Computed values

When a freestanding [110]-oriented nanowire, 0.42 nm in diameter, of CTa in Fm-3m, #225 (wire stoichiometry Ta2C2, 4 atoms in the 1D unit cell, temperature 300 K, axial current flow) is calculated with r²SCAN (remark: not checked against measurements; magnetic here, unlike the bulk, perhaps spuriously; gapped, so only thermal carriers conduct and the value is very unsure), the ballistic Landauer conductance is 0.0247 G₀, the specific ballistic conductance Gb/A is 0.0136 ×10¹⁵ S/m², the ballistic conductance per area normalized to the bulk value is 0.0126 and the σ/σ_bulk (same constant τ) is 0.0028.
When arsenic on the gallium sublattice at the Ga-core Lomer dislocation in AsGa in F-43m, #216 (Burgers vector 1/2⟨110⟩, line along ⟨110⟩, glide plane (001), core structure: 5/7 ring, one defect per 16.0 Å of line) is calculated with HSE06 on r2SCAN geometries (remark: not checked against measurements; the crystal between the cell's cores is strongly sheared), the most stable charge state at the dislocation core with the Fermi level 47% of the way up the gap is 2 e, the equilibrium charge state q in the bulk for EF = E_VBM + 47% of Eg is 1 e, the bulk defect level (+2/+1) above Ev is 0.50 eV and the bulk defect level (+1/0) above Ev is 0.86 eV.
When an O atom (of a hydroxyl; neighbours Ga at 1.91 Å (which has 4 O), Ga at 1.95 Å (5 O); H at 0.992 Å; 0.99 Å from the defect) at interstitial H (charge +1; as a hydroxyl; nearest metals Ga at 2.3 Å, Ga at 2.5 Å, Ga at 2.6 Å, Ga at 2.7 Å and Ga at 2.9 Å) in amorphous In-Ga-O with In:Ga = 1:5 is calculated with LAK on r2SCAN geometries (remark: such values missed their lab check; a learned potential made the glass), the ¹⁷O quadrupolar coupling constant C_Q is 6.19 MHz and the asymmetry ηQ of the quadrupole coupling tensor is 0.80.
We ran r²SCAN on a suspended (0001)-oriented film, 2.94 nm in thickness, of NTa2 in P-3m1, #164 (18-atomic-layer slab, Ta-terminated on both sides, unrelaxed spacing of 1.26 Å to the subsurface N layer) (remark: this method missed its lab check on elements' work functions) and found that its workfunction ϕ is 4.93 eV.
When an O atom (bonded to C and Ti) of intact adsorbed Ti(OiPr)4 on clean NiSi(010) surface (indexed in Pnma with b as the shortest axis) (adsorption density 0.44 nm⁻²) is calculated with RPBE ΔSCF on r2SCAN+rVV10 geometries (remark: not checked against measurements; the thin slab distorts; the surface is metastable, as it has a lower form; partly dissociated, with a bond stretched by over 18%), the core-level O 1s binding-energy shift (relative to O bonded to C and Ti in gaseous Ti(OiPr)4, after adding the adsorbate-free surface's work function) is 0.07 eV.
We ran harmonic transition-state theory on RPBE//rev-vdW-DF2 on the reaction Ru(tmm)(CO)3* → Ru(tmm)(CO)2* + CO* on Ru(10-15) precovered with 8.9 NH per nm² (1.69 nm² cell, tmm: trimethylenemethane) (remark: may be too fast, as any rise to the separated fragments isn't counted; the reactant is unbound in this method, so this means little) and found that its log10 of the forward rate constant in s⁻¹ at 200 °C is 10.6, its log10 of the forward rate constant in s⁻¹ at 300 °C is 10.9 and its log10 of the forward rate constant in s⁻¹ at 400 °C is 11.2.
We ran rev-vdW-DF2 on the reaction Ti(N(CH3)2)2Cl2* → Ti(N(CH3)2)Cl2* + N(CH3)2* on Si/Ti-terminated C54-TiSi2(131) (axes a < b < c) (remark: this method puts whole depositions too far uphill) and found that its reaction energy relative to isolated adsorbed species, without coadsorbate interactions is -0.84 eV.
When the band of the rock of GeH3 bonded to Si (mixed with the motion of the slab's own bonds; 4 modes per cell) at the reacting site after the step Ge2H6(g) → GeH3* + GeH3* (at the two atoms of one dimer (bare Si and bare Si)) on otherwise H-saturated 2×1 Si0.5Ge0.5(001) surface (simulation cell of 2.5 nm²) is calculated with r2SCAN+rVV10 (remark: the product may have lower forms), the band composition (share of the assigned motion) is 65 %.
When the reaction 5 Ti(N(CH3)2)4(g) + 12 SiHCl3(g) → Ti5Si3(s) + 9 SiCl4(g) + 20 CH3NCH2(g) + 16 H2(g) is calculated with rev-vdW-DF2 (remark: this method missed its lab check, putting depositions too far uphill), the ΔEel for the reaction is 26.91 eV, the Gibbs free energy of reaction at 200 °C and 1 bar partial pressure of each gas is 5.78 eV, the Gibbs free energy of reaction at 300 °C and 1 bar partial pressure of each gas is 2.12 eV and the Gibbs free energy of reaction at 400 °C and 1 bar partial pressure of each gas is -1.56 eV.
When a defect pair of a nitrogen substitutional on oxygen and a phosphorus substitutional on silicon in HfO4Si in I4_1/amd, #141 (charge state -2) is calculated with r²SCAN (remark: such values missed their lab check), the initial-state O 1s core-level binding energy shift relative to the pristine crystal for an atom 3.5 Å from the defect center is -0.91 eV, the initial-state O 1s core-level binding energy shift relative to the pristine crystal for an atom 3.7 Å from the defect center is -0.56 eV, the initial-state O 1s core-level binding energy shift relative to the pristine crystal for an atom 4.3 Å from the defect center is -0.94 eV and the initial-state O 1s core-level binding energy shift relative to the pristine crystal for an atom 4.6 Å from the defect center is -1.06 eV.
We ran r2SCAN+rVV10 on acetic acid vapor adsorbed on unpassivated Cu(110) (molecular adsorption, coverage 0.93 nm⁻²) (remark: this method missed its lab check) and found that its ΔE_ads (negative means binding) is -0.93 eV.
When the band of the O-H stretch of OH bonded to Ga (one mode per cell) at the reacting site after the step O-SiH2(NEt2)* + H2O → O-SiH2(OH)* + HNEt2 (earlier: SiH2(NEt2)2 binds at O-H and loses NEt2 as HNEt2) on amorphous InGaZnO4 with 6.9 OH per nm² (1.2 nm² cell) is calculated with rev-vdW-DF2 (remark: one small patch, and a learned potential made the glass; the product may have lower forms), the average length of the stretching bonds is 0.973 Å.
We ran HSE06 on an O atom (bonded to 1 H at 0.97 Å, 2 Hf at 2.16 to 2.27 Å and 1 Zn at 2.19 Å; bonded to the added H; 1.0 Å into the amorphous HfO2 from the interface) at an O vacancy with added 2 H (charge +4; 0.7 Å into the amorphous HfO2 from the interface) in a stack of amorphous HfO2 on amorphous In3GaZn2O8 (remark: one small model of the interface; includes a wider rearrangement of the stack; the passivant doesn't stay bonded at the defect) and found that its net charge on O from ground-state IAO population analysis is -0.84 e.
We ran DD-PBE0 on HSE06 geometries on a defect pair of a calcium substitutional on gallium and a magnesium substitutional on gallium in hexagonal GaN (charge -1, spin 1/2, about Cs symmetry, nucleus: Ga with 4 N at 1.90 to 1.97 Å, 3.43 Å from the atom with the most spin, mean of 2 alike) (remark: the isotropic part lacks core polarization) and found that its ⁶⁹Ga isotropic hyperfine coupling is -3.65 MHz and its b(⁶⁹Ga) (axial hf term, A∥ = a + 2b) is 0.42 MHz.
We ran HSE06-D3(BJ)//r2SCAN+rVV10 on the etch step (*Ge)GeBr3 + Br(g) → *Ge• + GeBr4(g) (Br• breaking the last Ge-Ge back bond; once the site has reacted with 2 HBr) on H-terminated Ge(100)-(2×1), one H per dimer atom (cell area 1.28 nm²) (remark: not checked against measurements; a structure isn't fully relaxed; without the halogen atom's spin-orbit coupling) and found that its overall reaction energy, separated reactants to separated products is -0.58 eV.
When NNb in Fm-3m, #225 (under uniaxial compression along [111], all other stress components relaxed) is calculated with PBEsol (remark: in r2SCAN the structure is unstable, or nearly so, even before it's strained), the compressive Cauchy stress at a compressive strain of 12% is 32.7 GPa, the compressive Cauchy stress at a compressive strain of 14% is 35.2 GPa, the compressive Cauchy stress at a compressive strain of 16% is 37.0 GPa, the compressive Cauchy stress at a compressive strain of 18% is 37.4 GPa, the compressive Cauchy stress at a compressive strain of 19% is 36.9 GPa and the compressive Cauchy stress at a compressive strain of 20% is 36.0 GPa.
When an ordered monolayer of the thiol C7H8S (R-SH → RS* + ½ H2, R = benzyl) on bare Al(111) surface (coverage 4.84 molecules nm⁻², 2 per surface cell) is calculated with rev-vdW-DF2 (remark: this kind of calculation missed its lab check), the coating thickness t (highest atom of the surface before coating to highest atom of the monolayer, H ignored) is 7.4 Å.
When the reaction MoCp(CO)2(NO)* → MoCp(CO)(NO)* + CO* on Mo(321) precovered with 6.6 CO per nm² (A = 1.67 nm²) is calculated with rev-vdW-DF2 (remark: this method missed its lab check on clean surfaces' barriers; the saddle has no imaginary mode on a rigid slab), the Ea from the adsorbed reactant is 0.42 eV, the apparent activation energy relative to the gas-phase reactant is -4.57 eV and the ΔETS relative to the clean surface (gas-phase reference for both) is 1.25 eV.
We ran LAK on r2SCAN geometries on an In atom (bonded to 6 O; 2.82 Å from the defect) at interstitial H (charge -1; as a hydroxyl; nearest metals Zn at 2.1 Å, Zn at 2.4 Å, In at 2.7 Å, In at 2.8 Å and In at 2.9 Å) in amorphous In-Zn-O with In:Zn = 2:1 (remark: such values missed their lab check, which had only other elements; a learned potential made the glass; it may ionize in a larger cell; metals trap two of the electrons, and in HSE06 such forms are almost never as stable as charge +1; the sign means little, as η is near 1) and found that its ¹¹⁵In quadrupolar coupling constant C_Q is -185 MHz.
We ran PBEsol on the band of the Si-O stretch of O bonded to Hf and Si (mixed with the symmetric Hf-O stretch of O bonded to Hf and Si; motion of the slab's own bonds; the higher in wavenumber of 2 such; one mode per cell) at the reacting site after the step (O)2HfCl2* + H2O → (O)2HfCl(OH)* + HCl (earlier: HfCl4 binds at O-H and loses Cl as HCl, then the grafted group loses Cl as HCl to another O-H) on OH-terminated amorphous SiO2 (4.1 OH nm⁻²) (simulation cell of 1.5 nm²) (remark: not checked against measurements; one small patch, and a learned potential made the glass; the product may have lower forms; rough, from few k-points) and found that its infrared band strength per cell, summed over the two in-plane axes is 290 km/mol.
We ran harmonic transition-state theory on optB88-vdW//rev-vdW-DF2 on the reaction PtCl2(CO)2* → PtCl2(CO)* + CO* on Si-terminated PtSi(011) (axes b < a < c) precovered with 5.7 I per nm² (A = 1.58 nm²) (remark: the same calculation in rev-vdW-DF2 missed its lab check on clean surfaces' barriers; the surface itself rearranges; it may split as it lands; the layer rearranges into a higher form than its reference, and a lower one may exist; getting through the layer probably has a higher barrier; only an estimate, as no saddle converged; may be too fast, as any rise to the separated fragments isn't counted) and found that its log10 of the forward rate constant in s⁻¹ at 200 °C is -1.0, its log10 of the forward rate constant in s⁻¹ at 300 °C is 1.4 and its log10 of the forward rate constant in s⁻¹ at 400 °C is 3.2.
We ran r2SCAN-D4/SMD//B3LYP-D4 on the cleavage of the Si–O bond by H3PO4 in water for the SiF3-OSiF3 cluster model of SiO2 (1 M etchant, 3 more waters treated explicitly, associative channel) (remark: this method missed its lab check; the change with temperature is unreliable) and found that its log₁₀(k_TST/s⁻¹) per bond (80 °C, [etchant] = 1 M) is 7.2 and its log₁₀(k_TST/s⁻¹) per bond (160 °C, [etchant] = 1 M) is 6.1.
When a surface O atom (bonded to H and 2 La, and to Al of the adsorbate; 0.2 Å above the adsorbate-free surface's top heavy atom) beside the adsorbed product of the step O-H* + AlCl3 → O-AlCl2* + HCl on hydroxylated hexagonal La2O3(0001), with 10.0 OH per nm² (coverage 0.83 per nm²) is calculated with r2SCAN+rVV10 (remark: one of several forms of this termination; the surface is metastable, as it has a lower form; the product may have lower forms), the bonded O–H distance is 0.96 Å, the shortest O-La bond distance is 2.64 Å, the distance from O to its farthest bonded La neighbor is 2.83 Å and the interatomic distance of the O-Al bond (substrate to adsorbate) is 1.79 Å.
When wurtzite AlN with Mg on 37.5% of the cation sites and W on 12.5% of the cation sites (stress-free, one quasi-random Al24Mg18W6N48 cell, uniform polarization reversal through the layered hexagonal structure) is calculated with HSE06 on r2SCAN+rVV10 geometries (remark: an electronic state is unsure; a structure wasn't relaxed in its final electronic state; a structure has almost no gap, so the k-mesh may be too coarse), the computed band gap (at the transition state) is 0.3 eV.
We ran ωB97M-V/SMD//B3LYP-D4 with no outer waters on the aqueous conversion of [Ge(H3SiO4)2(OH)4]²⁻ (octahedral, singlet, ligand bound by 2 O, protonated at O ×6) to [Ge(H2SiO4)2(OH)2]²⁻ (trigonal bipyramidal, singlet, ligand bound by 3 O, protonated at O ×4) (balanced by liquid water; ligand, in any protonation state: silicate) (remark: not checked against measurements) and found that its standard-state Gibbs free energy change (25 °C) is 10.9 kJ/mol.
When a single Mg adatom on Ta(110) (unreacted with the surface) is calculated with RPBE (remark: the same calculation in r2SCAN+rVV10 missed its lab check), the single-atom adsorption strength relative to the gas-phase atom (higher = more strongly bound) is 1.72 eV.
We ran transition-state theory on RPBE with r2SCAN+rVV10's prefactor on a single titanium adatom at an A-type step, with its square microfacet, on Mg(0001) (remark: the same calculation in r2SCAN+rVV10 missed its lab check on barriers; the adatom is metastable, as it's lower once it enters or rearranges the surface) and found that its per-path rate constant for hopping along the foot of the step at 25 °C is 1.7e+07 s⁻¹, its per-path rate constant for hopping along the foot of the step at 100 °C is 1.9e+08 s⁻¹, its per-path rate constant for hopping along the foot of the step at 250 °C is 3.1e+09 s⁻¹ and its per-path rate constant for hopping along the foot of the step at 400 °C is 1.4e+10 s⁻¹.
We ran r²SCAN on a Ga atom (with a share of the trapped electrons; neighbours O at 1.86, 1.94 and 1.95 Å; nearest metal Ga at 2.53 Å; 1.42 Å from the defect) at an O vacancy with one H 2.6 Å away (charge -1; as H on metal; the missing O was bonded to 3 Ga; the metals nearest to the vacant site are Ga at 1.4 Å, Ga at 1.6 Å, Ga at 2.2 Å, Ga at 3.4 Å and Zn at 3.4 Å) in amorphous Ga-Zn-O with Ga:Zn = 2:1 (remark: such values missed their lab check; a learned potential made the glass; metals trap two of the electrons) and found that its ⁷¹Ga quadrupole coupling constant (C_Q) is -23.9 MHz and its asymmetry ηQ of the quadrupole coupling tensor is 0.60.
When an SnS-type monolayer of PbSe (relaxed from a polar start) is calculated with r2SCAN+rVV10 (remark: not checked against measurements; it has no polar well), the minus the ionisation energy measured to the vacuum above, at 0.83 of the way from Γ to X is -4.603 eV and the conduction band edge at a fraction 0.89 of the path from Γ to Y with respect to the vacuum level above the slab is -2.947 eV.
We ran LAK on r2SCAN geometries on a Zn atom (bonded to 4 O; 3.94 Å from the defect) at an O vacancy holding two H (charge +2; as one H on metal and a hydroxyl; the missing O was bonded to 4 Zn; nearest metals Zn at 1.9 Å, Zn at 2.0 Å, Zn at 2.2 Å, Zn at 2.4 Å and Zn at 2.7 Å) in amorphous In-Zn-O with In:Zn = 1:5 (remark: such values missed their lab check; a learned potential made the glass; the sign means little, as η is near 1) and found that its nuclear quadrupole coupling constant C_Q of ⁶⁷Zn is 20.6 MHz.
We ran B3LYP-D4/C-PCM on the intermediate in the aqueous cleavage of the Si-O bond of Si(C(CH3)3)(OH)2-OSiH3 (a cluster model of a low-k film or a silane's monolayer) by water (3 further explicit waters, in pure water, associative path; at this point: adduct) and found that its silicon–oxygen separation along the bond to the leaving group is 1.770 Å.
When scandium-doped HfO2 in the polar Pca2_1 phase, Sc on 6.25% of cation sites with compensating V_O on 1.56% of O sites ((111) film, εxx = εyy = +2%, single SQS cell (Hf30Sc2O63), lowest unconstrained switching pathway found, 32 f.u. switched) is calculated with HSE06 on r2SCAN+rVV10 geometries, the computed band gap (at the transition state) is 5.4 eV.